Formula & Case & Theory & Remark & Result \\
\hline
amorphous HfO2 film surface with an areal OH density of 6.7/nm² & reaction O-[C3H9Si]* + Hf(NO3)4 → O-Hf(NO3)3* + [C3H9Si]NO3 at a full inhibitor layer of (dimethylamino)trimethylsilane (bound by SiMe3(NMe2) + H* → SiC3H9* + C2H7N; 2.5 per nm²), less one molecule per cell,, A = 1.19 nm², P = 10 Pa & transition-state theory on rev-vdW-DF2//r2SCAN+rVV10 & not checked against measurements; one patch of a glass that a learned potential made; with estimated vibrations & base-10 logarithm of the per-site net rate in s⁻¹ at 150 °C, assuming no competing reactions -9.5; base-10 logarithm of the per-site net rate in s⁻¹ at 250 °C, assuming no competing reactions -7.4; base-10 logarithm of the per-site net rate in s⁻¹ at 350 °C, assuming no competing reactions -6.9 \\
amorphous SiO2 film surface with an areal OH density of 4.1/nm² & tetrakis(dimethylamido)hafnium adsorbed on a full inhibitor layer of octylphosphonic acid (bound by OctPO3H2 + OH* → PC8H18O3* + H2O; 4.1 per nm²), in-plane cell area 1.45 nm² & transition-state theory on HSE06-D3(BJ)//r2SCAN+rVV10 & not checked against measurements; one patch of a glass that a learned potential made; the slab has a lower form; with estimated vibrations & log10[k_des,mol (s⁻¹)] at 150 °C 11.7 \\
clean TiN(100) surface & reaction [C8H17S]* + MoO2Cl2 → Cl* + [C8H17S]MoO2Cl* at a full inhibitor layer of 1-octanethiol (bound by OctSH → C8H17S* + ½ H2; 5.6 per nm²), less one molecule per cell,, A = 1.78 nm², P = 10 Pa & transition-state theory on r2SCAN+rVV10 & not checked against measurements; from a constrained structure, not a true saddle; in the adsorbed product the ligand only bridges to the surface; other bonds change too; the reference layer relaxed to a lower form; the top may be a constrained point on the way into the layer; the top of the way in, as none of the reaction's own was located; with estimated vibrations & log10 of the backward rate constant (s⁻¹) at 400 °C -6.0 \\
Cu (111), bare & reaction C8H17S* + H2O → OctSH + OH* at a full inhibitor layer of 1-octanethiol (bound by OctSH → C8H17S* + ½ H2; 6.1 per nm²), A = 1.48 nm², P = 10 Pa & transition-state theory on rev-vdW-DF2//r2SCAN+rVV10 & r2SCAN+rVV10 missed its lab check on layers' densities and losses & k_B T² d ln k_des/dT for the gaseous product at 250 °C 1.26 eV; log10 of the first-order rate constant for desorption of the gaseous product in s⁻¹ at 250 °C 9.1 \\
Co (0001), bare & reaction CoCp(CO)2 → Co(CO)2* + C5H5* (CoCp(CO)2 = dicarbonyl(cyclopentadienyl)cobalt) at a full inhibitor layer of aniline (bound by aniline → C6H6N* + ½ H2; 2.0 per nm²), less one molecule per cell,, in-plane cell area 1.47 nm² & optB88-vdW//r2SCAN+rVV10 & not checked against measurements; from a constrained structure, not a true saddle; other bonds change too & TS energy relative to separated reactants -1.30 eV; activation energy E_a referenced to the adsorbed state 1.37 eV; change in transition-state energy due to the inhibitor (inhibited − uninhibited, most favorable site on each) 0.77 eV \\
bare W(110) & reaction [C6H5N]H* + Y(MeCp)3 → [C6H5N]Y(MeCp)2* + MeCpH (Y(MeCp)3 = tris(methylcyclopentadienyl)yttrium) at a full inhibitor layer of aniline (bound by aniline → C6H6N* + ½ H2; 2.7 per nm²), 1.48 nm² cell, gas at 10 Pa & transition-state theory on optB88-vdW//r2SCAN+rVV10 & not checked against measurements; with estimated vibrations & base-10 logarithm of the per-site net rate in s⁻¹ at 150 °C, assuming no competing reactions -8.7; base-10 logarithm of the per-site net rate in s⁻¹ at 250 °C, assuming no competing reactions -7.6; base-10 logarithm of the per-site net rate in s⁻¹ at 350 °C, assuming no competing reactions -6.8 \\
Mo(110), with half a layer of O in threefold hollows (2×1) & reaction MoO2Cl2 → MoOCl2* + O*, 1.12 nm² cell & rev-vdW-DF2//r2SCAN+rVV10 & r2SCAN+rVV10 missed its lab check on barriers; a bond of the adsorbed molecule is much longer than in the gas; a higher saddle may lie on the way & activation energy E_a referenced to the adsorbed state 0.29 eV \\
amorphous Si3N4 with 4.3 NH2 and 4.3 NH per 100 Å² of surface & reaction N-H* + Ru(EtCp)2 → N-Ru(EtCp)* + EtCpH (Ru(EtCp)2 = bis(ethylcyclopentadienyl)ruthenium) at a full inhibitor layer of 1,2-ethanedithiol (bound by ethanedithiol + NH2* → C2H5S2* + NH3; 3.4 per nm²), in-plane cell area 1.16 nm² & r2SCAN+rVV10 & not checked against measurements; an unconfirmed saddle; crowded by its periodic images; its edge-sharing tetrahedra may be unusually reactive; one patch of a glass that a learned potential made; the reference layer relaxed to a lower form; the slab has a lower form & activation energy E_a referenced to the adsorbed state 3.48 eV \\
Ru (0001), bare & reaction Hf(NMe2)4 → Hf(NMe2)3* + NMe2* (Hf(NMe2)4 = tetrakis(dimethylamido)hafnium) at a full inhibitor layer of CF3C2H4SH (bound by CF3C2H4SH → C3H4SF3* + ½ H2; 5.7 per nm²), A = 1.57 nm², P = 10 Pa & transition-state theory on r2SCAN+rVV10 & not checked against measurements; a surface atom is drawn up, over an unknown barrier; from a constrained structure, not a true saddle; the inhibitors move aside, over an unknown barrier; with estimated vibrations & log10 of the prefactor of the reaction from the adsorbed state in s⁻¹ at 250 °C 8.6; log10 of the first-order rate constant for reaction of the adsorbed species, in s⁻¹, at 250 °C -58.5 \\
Ir (111), bare & reaction RuCp2 → C10H9Ru* + H* (by C-H scission; RuCp2 = bis(cyclopentadienyl)ruthenium), A = 1.02 nm², P = 10 Pa & transition-state theory on rev-vdW-DF2//r2SCAN+rVV10 & this method missed its lab check on sticking probabilities; a higher saddle may lie on the way; assumes that the H is carried off; crowded by its periodic images; the adsorbed molecule has a nearly broken bond & base-10 logarithm of the per-site net rate in s⁻¹ at 150 °C, assuming no competing reactions -1.0; base-10 logarithm of the per-site net rate in s⁻¹ at 250 °C, assuming no competing reactions 1.7; base-10 logarithm of the per-site net rate in s⁻¹ at 350 °C, assuming no competing reactions 3.5; base-10 logarithm of the per-site net rate in s⁻¹ at 450 °C, assuming no competing reactions 4.0 \\
bare cubic TaN(100), distorted & reaction HfCl4 → HfCl3* + Cl* at a full inhibitor layer of 3-hexyne (bound by hexyne → C6H9* + ½ H2; 3.2 per nm²), 1.54 nm² cell, gas at 10 Pa & transition-state theory on r2SCAN+rVV10 & not checked against measurements; from a constrained structure, not a true saddle; the ideal slab's distortion is peculiar to this cell; the inhibitors move aside, over an unknown barrier; the product can fall back, so it assumes a further step that takes 1 s; with estimated vibrations & base-10 logarithm of the per-site net rate in s⁻¹ at 150 °C, assuming no competing reactions -18.7; base-10 logarithm of the per-site net rate in s⁻¹ at 250 °C, assuming no competing reactions -17.9; base-10 logarithm of the per-site net rate in s⁻¹ at 350 °C, assuming no competing reactions -17.3 \\